formula; system; theory; remark; binding energy (positive if bound) relative to a free F atom (Fermi level at the VBM of amorphous InGaZnO4) [eV]; binding energy (positive if bound) relative to a free F atom (Fermi level at mid-gap of amorphous InGaZnO4) [eV]; binding energy (positive if bound) relative to a free F atom (Fermi level at the CBM of amorphous InGaZnO4) [eV]
an O vacancy with added F near the interface of amorphous SiO2 on amorphous InGaZnO4 (model 2); 2.1 Å into the amorphous InGaZnO4 from interface 2; HISS; "one site in one model; a lower structure may be missing; not checked against measurements"; 1.50; 3.28; 5.06